Calculated properties

1. CuI (F-43m), in tension along [111], other stresses relaxed: r²SCAN d(Cu–I) of the most stretched bond at tensile strain ε = 0% 2.604 angstrom, d(Cu–I) of the most stretched bond at tensile strain ε = 1% 2.610 angstrom, d(Cu–I) of the most stretched bond at tensile strain ε = 2.5% 2.619 angstrom, d(Cu–I) of the most stretched bond at tensile strain ε = 5% 2.639 angstrom, d(Cu–I) of the most stretched bond at tensile strain ε = 7.5% 2.667 angstrom, d(Cu–I) of the most stretched bond at tensile strain ε = 10% 2.698 angstrom
2. monolayer puckered GeSe (free-standing) containing S_Se: r2SCAN+rVV10 (remark: a lower bound, as the guest's own compounds aren't counted; not checked against measurements) defect formation energy in the neutral charge state, Ge-rich limit, α-S reference -0.30 eV, defect formation energy in the neutral charge state, Se-rich limit, α-S reference -0.13 eV
3. 1 ML Ge/Si(001)-2×1, otherwise clean, band of the Ge-H stretch of GeH bonded to Ge and two Si (one mode per cell) at the reacting site after the step SiH2* → SiH* + H* (bridging neighbouring atoms of two dimers in one row (Ge and Ge)), cell area 2.4 nm²: r2SCAN+rVV10 (remark: the product may have lower forms) ν̃_harm 2061 cm-1, anharmonic frequency (Morse estimate) 1980 cm-1, harmonic vibrational frequency upon H-to-D isotopic substitution 1467 cm-1
4. clean anatase TiO2(101) surface, ordered monolayer of the carboxylic acid C13H23F3O2 (R-COOH → RCOO* + H*, R = 12,12,12-trifluorododecyl, H* on a surface anion), molecular coverage 3.45 nm⁻², 2 per periodic cell: optB88-vdW on rev-vdW-DF2 geometries (remark: not checked against measurements) average reaction energy per adsorbate (uncoated surface and gas as reference, negative = favourable) -2.78 eV
5. F-for-O substitution in amorphous Ga-Zn oxide with 5 Ga to every 1 Zn, O site originally coordinated by three Ga atoms at 1.84, 1.88 and 1.90 Å: r²SCAN (remark: a learned potential made the glass; not checked against measurements; one site in one model; includes a lasting rearrangement of the glass) (1-/1+) transition level below the conduction band -0.27 eV
6. zinc-blende boron nitride, titanium incorporated on the boron sublattice, total magnetic moment 0 μB for q = +1 and 1 μB for q = 0: r²SCAN (remark: such values missed their lab check) free-to-bound emission linewidth at 0 K (electron capture in charge state +1) 0.59 eV, emission linewidth at 0 K for hole capture by the 0 charge state 0.57 eV
7. H_i defect in amorphous In-Ga oxide, cation ratio In:Ga = 3:1, q = -1, H–Ga = 1.57 Å, H–In = 2.37 Å, nearest O at 2.61 Å from H: r²SCAN (remark: a learned potential made the glass; this method's wavenumbers just missed their lab check) largest harmonic wavenumber of the hydrogen vibrations 1874 cm-1, Bader charge on H -0.43 e
8. scission of a ring bond in cyclo[C(CH2C)CHCHCHCH]*, yielding CHCHCHCHCCH2C*, on Ir(100): r2SCAN+rVV10//rev-vdW-DF2 (remark: the same calculation in rev-vdW-DF2 missed its lab check) reaction barrier measured from the adsorbed reactant 1.07 eV
9. cubic scandium oxide, nitrogen incorporated on the oxygen sublattice, total magnetic moment 1 μB for q = +2 and 0 μB for q = +1: r²SCAN mass-weighted displacement ΔQ between charge states +2 and +1 1.65 amu^½ Å, max. atomic displacement, +2/+1 0.13 angstrom
10. germanium-I, sulfur–vacancy pair (Va_Ge–S_Ge), total magnetic moment 1 μB for q = -1 and 0 μB for q = -2: HISS (remark: such values missed their lab check) reorganisation energy λ for q = -1, starting at the q = -2 equilibrium geometry 0.11 eV, HR factor, q = -1, starting at the q = -2 geometry 8.6, effective phonon frequency ħΩ for charge state -1 in the -1/-2 configuration coordinate diagram 13 meV, reorganisation energy λ for q = -2, starting at the q = -1 equilibrium geometry 0.16 eV, HR factor, q = -2, starting at the q = -1 geometry 12, effective phonon frequency ħΩ for charge state -2 in the -1/-2 configuration coordinate diagram 13 meV
11. bixbyite In2O3 (Ia-3), interstitial H next to interstitial O, net spin 1 μB at charge +2 and 0 μB at charge +1, in a metastable form at charge +2: HSE06 + one-dimensional multiphonon theory (remark: the pair isn't bound at some charges; other routes probably dominate; such values missed their lab check badly, and real capture can be far faster) direct multiphonon-emission cross section for conduction-band electron capture at 300 K, q = +2 2.1e-17 cm², direct multiphonon-emission cross section for conduction-band electron capture at 150 K, q = +2 1.4e-17 cm², direct multiphonon-emission cross section for conduction-band electron capture at 450 K, q = +2 3.2e-17 cm², electron capture coefficient Cn at 300 K by direct multiphonon capture, initial charge state +2 5.3e-10 cm³/s, activation energy of the electron capture cross-section near 300 K, charge state +2 0.03 eV
12. 4H-silicon carbide, scandium–aluminum complex (Sc_Si–Al_Si), most stable configuration of each charge state: DD-r2SCAN (remark: the pair may not be bound; not checked against measurements) V_rel (q = -2, EF = VBM) 13.9 Å^3, relaxation volume in charge state -2 with the Fermi level at the conduction band minimum 13.0 Å^3, dE_f/dε_∥ ((001) biaxial strain, tension positive, charge state -2, EF = E_VBM) -365 meV/%, rate of change of the formation energy with uniaxial-stress tensile strain along [100], q = -2, Fermi energy at the valence band edge, lowest value over orientations -147 meV/%, strain coefficient of the formation energy (tension positive) for uniaxial loading along [100] with free lateral relaxation, most positive over orientations, charge -2, Fermi level at EV -145 meV/%
13. gaseous Cr(CO)5(PF3), name: pentacarbonyl(trifluorophosphine)chromium: ωB97M-V//ωB97X-D3(BJ) (remark: not checked against measurements; far from the other functionals; the double hybrid and the other functionals disagree) IE_ad 7.86 eV
14. intergranular diffusion of Co along the Σ5 (001) twist grain boundary of fcc Cu: RPBE (remark: the same calculation in r2SCAN missed its lab check) Arrhenius activation energy for diffusion along [310], including any point-defect formation term 0.73 eV, Arrhenius activation energy for diffusion along [-130], including any point-defect formation term 0.73 eV, activation energy in the easiest direction minus the bulk value -1.11 eV, effective boundary activation energy with segregation, Qgb + E_seg, minus the bulk activation energy (lowest-Q direction) -1.05 eV
15. rutile SnO2 (P42/mnm), S on O's site, net spin 0 μB at charge +2 and 1 μB at charge +1, in a metastable form at charge +2: DD-r2SCAN (remark: one charge is never the lowest (negative U); a lower electronic state was found; one vibration describes it poorly; such values missed their lab check) HR factor, q = +2, starting at the q = +1 geometry 36, effective phonon frequency ħΩ for charge state +2 in the +2/+1 configuration coordinate diagram 62 meV, effective phonon frequency ħΩ for charge state +1 in the +2/+1 configuration coordinate diagram 31 meV
16. amorphous In-Ga-Zn oxide (In:Ga:Zn = 1:3:6), H atom (of a hydroxyl; nearest O at 0.976 and 1.76 Å; its O has Zn at 1.95 Å (which has 3 O), Zn at 2.00 Å (4 O), Zn at 2.22 Å (5 O)) at interstitial H (charge -1; as a hydroxyl; nearest metals Zn at 2.4 Å, Ga at 2.4 Å, Zn at 2.5 Å, Zn at 2.6 Å and Ga at 2.6 Å): r²SCAN (remark: such values missed their lab check, which had only other elements; a learned potential made the glass; metals trap two of the electrons, and in HSE06 such forms are almost never as stable as charge +1; includes a lasting rearrangement of the glass) ²H quadrupole coupling constant C_Q 0.251 MHz, electric field gradient asymmetry parameter 0.02
17. a-HfO2 with 6.7 surface OH sites per nm², band of the O-H stretch of hydrogen-bonded OH bonded to two Hf (the higher in wavenumber of 2 such; one mode per cell) at the reacting site after the step O-H* + MoO2Cl2 → O-MoO2Cl* + HCl, cell area 1.2 nm²: GGA-PBEsol (remark: not checked against measurements; one small patch, and a learned potential made the glass; the product may have lower forms) infrared band strength per cell for out-of-plane polarisation 41 km/mol
18. decomposition of surface-bound HCHO to surface-bound HCO and H on Mo(110) with 6.2 coadsorbed I atoms per nm², surface cell area 1.12 nm²: r2SCAN+rVV10//rev-vdW-DF2 (remark: not checked against measurements) reaction energy with each species adsorbed separately -0.72 eV
19. hexagonal gallium nitride, iron–arsenic complex (Fe_Ga–As_N), charge 0, spin 5/2, about C3v symmetry, nucleus: Ga with 4 N at 1.93 to 1.97 Å, 2.89 Å from the atom with the most spin, mean of 3 alike: r2SCAN on HSE06 geometries (remark: the isotropic part lacks core polarization; in a test radical the isotropic part was over 25% off the all-electron value) isotropic hyperfine parameter a(⁶⁹Ga) 5.93 MHz, ⁶⁹Ga anisotropic hyperfine parameter b (A∥ = a + 2b) 0.81 MHz
20. the reaction NH3* → NH2* + H* on Si/Ti-terminated Ti5Si3(0001): harmonic transition-state theory on RPBE//rev-vdW-DF2 (remark: the program warned about an electronic state) log₁₀ of the forward rate constant kf (s⁻¹) at 200 °C 4.5, log₁₀ of the forward rate constant kf (s⁻¹) at 300 °C 5.9, log₁₀ of the forward rate constant kf (s⁻¹) at 400 °C 6.9, log10 of the reverse rate coefficient in s⁻¹ per surface site at 300 °C, for unit coverages of the reacting species -6.3, log10 γ at 300 °C, γ = reaction probability per gas-surface collision -3.2
21. a free-standing (010) film of 5 cation layers cut from monoclinic (P21/c) ZrO2, bare: r2SCAN+rVV10 (remark: not checked against measurements; the k-mesh can miss a band edge) bulk-referenced electron affinity (average of the two surfaces) 3.92 eV
22. aqueous Si(SiH3)3–Br + F⁻ reaction (Si–Br scission, cluster model of Si after halogen etching), 1 M etchant, 4 more waters treated explicitly, associative channel: ωB97M-V/C-PCM//B3LYP-D4 (remark: this method missed its lab check; the change with temperature is unreliable; rough, as its top isn't a saddle) log10 of the Eyring rate constant per bond (s⁻¹) at 80 °C and 1 M etchant 6.6
23. C (carbon) (Fd-3m), tin–vacancy pair (Va_C–Sn_C), charge +1, spin 1/2, about C2h symmetry, nucleus: C with 3 C at 1.51 to 1.52 Å and 1 Sn at 2.10 Å, 2.85 Å from the atom with the most spin, mean of 4 alike: DD-PBE0 on HSE06 geometries A_iso(¹³C) 19.5 MHz, b(¹³C) (where A∥ = a + 2b) 8.35 MHz, site spin magnetisation (Voronoi-cell integration) 0.067 electrons
24. substitutional Ti on Ir sites at the IrAl(110)/O-terminated α-quartz SiO2(0001) coincidence interface, one solute per 1.27 nm² of interface, lattice-matched at 10:6 surface cells with a 0° twist, mismatch strain of 1.4% and -0.6% taken up by SiO2: r²SCAN (remark: this method missed its lab check; an idealized interface, with no sites tried inside the SiO2; the partner has distorted; the host has moments that may be an artifact; the conductor would break within itself first; the fracture surfaces are metastable; the bare oxygen-rich face may have a lower form) solute-induced change in the work of separation per solute atom in the Rice-Wang model, solute on the IrAl side after fracture (negative = embrittling) 0.84 eV, change in work of separation per unit area, solute on the IrAl fracture surface 0.11 J/m2
25. RuSi (Pm-3m), Y on Ru's site: PBEsol on r2SCAN geometries (remark: not checked against measurements; may not be converged with the cell's size) solution energy of Y relative to bulk Y and bulk Ru 3.57 eV
26. bimolecular gas-phase exchange GeH2(CH3)2 + Al(CH3)3 → GeH(CH3)3 + AlH(CH3)2: CCSD(T)//ωB97X-D3(BJ) (remark: not checked against measurements; its basis overbinds saddles with such heavy atoms, so the barrier is probably too low) enthalpic barrier at 298 K from infinitely separated reactants along the singlet reaction path 94.6 kJ/mol
27. the aqueous oxidation of the Si-H bond of SiH(SiH3)2-H (a cluster model of silicon) by H2O2, 1 further explicit water, etchant at 1 mol/L, multistep oxidation: r2SCAN-D4/SMD//B3LYP-D4 (remark: this method missed its lab check) G(reactant complex) − G(separated reactants) at 25 °C 30.8 kJ/mol, relative Gibbs energy of TS1 (Si-O formation, 25 °C, separated reactants taken as zero) 135.6 kJ/mol, Gibbs free energy change for forming the intermediate adduct from the separated reactants at 25 °C 126.7 kJ/mol, ΔG(TS2) vs. separated reactants (H–O forming, Si–H and O–O breaking, 25 °C) 122.2 kJ/mol, G_rel of the product complex (25 °C, reference: infinitely separated reactants) -386.3 kJ/mol
28. an N vacancy near the interface of Al2O3 on Al0.25Ga0.75N(0001), 1.5 Å into the Al0.25Ga0.75N from interface 1, the Ga face, (0001), of Al0.25Ga0.75N against Al2O3: HSE (remark: one site in one model; a metastable level; the defect moves or rebonds away from this site; this method missed its lab check) (+2/+1) charge transition level above the VBM of Al0.25Ga0.75N 1.57 eV
29. the gas-phase ligand exchange Nb(N(CH3)2)5 + SiH2Cl2 → Nb(N(CH3)2)4Cl + SiH2ClN(CH3)2: ωB97M-V//ωB97X-D3(BJ) κ_Eckart (highest TS, 100 °C) 1, κ_Eckart (highest TS, 200 °C) 1, κ_Eckart (highest TS, 300 °C) 1, κ_Eckart (highest TS, 400 °C) 1
30. a-InGaZnO4, reaction Zn-O + HBr → Zn-Br + H-O of one molecule with one Zn-O bond, Zn–O scission at a site chosen as representative, 2.01 Å bond, target Zn bound to 4 O, leaving-group O shared by 2 Zn and 2 In at 107°, 118° and 127° to the cleaved bond: r2SCAN+rVV10 (remark: this method missed its lab check on reaction energies; a learned potential made the glass; other bonds change too; the search is unsure in glasses with a metal; the molecule falls apart with no barrier) Gibbs free energy of reaction at 25 °C with each gas at 1 bar 1.62 eV, Gibbs free energy of reaction at 400 °C with each gas at 1 bar 2.21 eV, Gibbs free energy of reaction at 900 °C with each gas at 1 bar 2.98 eV
31. e + SbCl3(THF) → SbCl2(THF) + Cl⁻ (dissociative attachment, gas phase), thf: tetrahydrofuran: PBE0-D3(BJ)//ωB97X-D3(BJ) (remark: not checked against measurements) minimum energy thermochemically required for the reaction at 0 K -0.10 eV
32. *Ni(C2H4)Cl → *NiCl + *C2H4 on the Al-terminated (100) facet of NiAl: RPBE//rev-vdW-DF2 reaction barrier measured from the adsorbed reactant 0.58 eV